PBEsol gives a neutral missing vanadium atom in VNb₂TaN₄ (P-6m2) (32 atoms per supercell, pure elements as reference) a formation energy E_f of 4.33 eV.
HSE06 predicts that Zn₂BaSi₂ (I4/mmm) has a density of states N(E) averaged over approximately E_F ± 0.2 eV of 0.147 states/eV per atom.